Within PBEsol, a Bi(Ge) center (site 2 of 6) in Ge6Si5C (Pm) (1 in 12) is found to have a substitution energy of 1.5 eV.
Within mBEEF, Ta substituting for Mo in V2Mo2Al3 (R-3m) (1 in 8) (remark: doubtful: it includes the strain energy of another functional's geometry) is found to have a substitution energy of 0.5 eV.
Within HSE06, Pb substituting for Mo (6-fold site) in WMo9Ge6 (C2) (1 in 18) is found to have a substitution energy of 4.7 eV.
Within r2SCAN+D3(BJ), a P(Se) center (site 3 of 3) in SnHf2SSe5 (Cm) (1 in 30) is found to have a substitution energy of 2.3 eV.
Within SevenNet-l3i5 (machine-learned potential), a La(Y) center in InRh2Y2 (C2/m) (1 in 12) is found to have a substitution energy of 0.2 eV.
Within r²SCAN, Si substituting for Pt in L10 NiPt (P4/mmm) (1 in 16) (remark: doubtful) is found to have a substitution energy of -0.9 eV.
A Ti(Ag) center in orthorhombic AgCNS (1 in 8) was studied in PBEsol, where its substitution energy equals -0.1 eV.
Within PBEsol, Cd substituting for In in La2Pd4InAl (P-3m1) (1 in 4) is found to have a substitution energy of 0.4 eV.